DFT results

We ran r²SCAN+U on CrWO4 (I41md) and found that its largest local moment is 2.47 μ_B, its magnetisation μ_0M is 0.73 T and its energy of the lowest non-ferromagnetic order relative to the ferromagnetic state is 15 meV per magnetic atom.